Simulation summary

With r²SCAN, we obtain for CuSi in Immm a ⟨V_Bader⟩(Cu) of 12.4 Å³ and a ⟨V_Bader⟩(Si) of 15.2 Å³.
Calculations on Y2CoRhO6 in P2_1/c with r²SCAN+U yield a linear pressure coefficient of E_g of 6.8 meV/GPa, a calculated ∂E_g/∂(ln V) of -1.46 eV, a calculated change in the smallest direct energy gap per unit volumetric strain of -1.46 eV and a bulk modulus of 214 GPa.
Calculations on HfTaFe in I4mm with r²SCAN yield a product of resistivity and electron mean free path along the least favourable axis of 12.7 ×10⁻¹⁶ Ω m² and a spin polarization of the current of 9 %.
With r²SCAN+rVV10, we obtain for K3Cu2HgCl9 in C2/m a volume of 23.8 Å3/atom.